Simulation summary

crystal  symmetry  theory  wavenumber of the lowest-lying optical phonon at the Brillouin zone centre (negative if imaginary) [cm⁻¹]
Li₂KSb  R3m  BLYP  53.21
PtFeSi₂  P4/mmm  r2SCAN  37.50